Computed values

We ran r2SCAN on Tb2Rh6Si in Fm-3m and found that its rigidity modulus is 54 GPa and its E-modulus is 147 GPa.
We ran r2SCAN on TiPt2Cu in I4/mmm and found that its rigidity modulus is 95 GPa and its E-modulus is 249 GPa.
When LiSc2Pt2 in Immm is calculated with r2SCAN, the rigidity modulus is 34 GPa and the E-modulus is 93 GPa.
When GaSb3Se6 in P2_1/m is calculated with r2SCAN+rVV10, the rigidity modulus is 15 GPa and the E-modulus is 38 GPa.
When Ta2SiC in P6_3/mmc is calculated with r2SCAN, the rigidity modulus is 120 GPa and the E-modulus is 309 GPa.
We ran r2SCAN+U on Sr2NiMoO6 in I4/m and found that its rigidity modulus is 61 GPa and its E-modulus is 160 GPa.
We ran r2SCAN on Nd3Co2B2N3 in I4/mmm and found that its rigidity modulus is 92 GPa and its E-modulus is 236 GPa.
When MgCdTeS in P3m1 is calculated with r2SCAN+rVV10, the rigidity modulus is 16 GPa and the E-modulus is 42 GPa.
We ran r2SCAN+rVV10 on Hg5Ga2Te8 in I-4m2 and found that its rigidity modulus is 15 GPa and its E-modulus is 39 GPa.
We ran r2SCAN on TiVGaC in P6_3mc and found that its rigidity modulus is 121 GPa and its E-modulus is 295 GPa.
We ran r2SCAN on SrCa3Hf4O12 in Pm and found that its rigidity modulus is 99 GPa and its E-modulus is 249 GPa.
We ran r2SCAN on SmGd3Al4O12 in Pm and found that its rigidity modulus is 123 GPa and its E-modulus is 307 GPa.
We ran r2SCAN on TiV3 in P4/nmm and found that its rigidity modulus is 50 GPa and its E-modulus is 131 GPa.
When Y3VO6 in R-3 is calculated with r2SCAN+U, the rigidity modulus is 26 GPa and the E-modulus is 73 GPa.
When CdGa10O16 in R3m is calculated with r2SCAN, the rigidity modulus is 71 GPa and the E-modulus is 188 GPa.
We ran r2SCAN on Y3ThAs4 in Cmmm and found that its rigidity modulus is 57 GPa and its E-modulus is 141 GPa.
We ran r2SCAN on TmVO3 in Pnma and found that its rigidity modulus is 96 GPa and its E-modulus is 249 GPa.
We ran r2SCAN on Lu3Mn3Ga2Si in P-62m and found that its rigidity modulus is 61 GPa and its E-modulus is 147 GPa.
When Ti3Ge2 in P4/mbm is calculated with PBEsol, the rigidity modulus is 97 GPa and the E-modulus is 238 GPa.
We ran r2SCAN on ThO in Fm-3m and found that its rigidity modulus is 84 GPa and its E-modulus is 218 GPa.
When spinel CdCr2O4 in Fd-3m is calculated with r2SCAN+U, the rigidity modulus is 60 GPa and the E-modulus is 162 GPa.
We ran r2SCAN on BiTa3O9 in P21/m and found that its rigidity modulus is 83 GPa and its E-modulus is 202 GPa.
When HfTaAs in Pnma is calculated with r2SCAN, the rigidity modulus is 93 GPa and the E-modulus is 239 GPa.
We ran PBEsol on Y8TiN6 in R-3 and found that its rigidity modulus is 54 GPa and its E-modulus is 138 GPa.
We ran r2SCAN+rVV10 on NaCl-type SnTe and found that its rigidity modulus is 32 GPa and its E-modulus is 78 GPa. In the lab, it shows a shear modulus of 19.7 GPa (ultrasonic pulse echo) and a Young's modulus of 51.2 GPa (ultrasonic pulse echo).
We ran r2SCAN on Sc2Al in P6_3/mmc and found that its rigidity modulus is 51 GPa and its E-modulus is 125 GPa.
We ran r2SCAN on Sc2Pd2Tl in Cmmm and found that its rigidity modulus is 29 GPa and its E-modulus is 79 GPa.
When CaMgO2 in R-3m is calculated with r2SCAN, the rigidity modulus is 90 GPa and the E-modulus is 221 GPa.
We ran r2SCAN on Tm2CdPb3 in Cmmm and found that its rigidity modulus is 26 GPa and its E-modulus is 68 GPa.
We ran r2SCAN on Ge(TeO3)2 in P2_1/c and found that its rigidity modulus is 25 GPa and its E-modulus is 62 GPa.
We ran r2SCAN+D4 on Zr5As2Te4 in R-3m and found that its rigidity modulus is 31 GPa and its E-modulus is 78 GPa.
We ran r2SCAN on V2Mn3Ga in P-3m1 and found that its rigidity modulus is 77 GPa and its E-modulus is 179 GPa.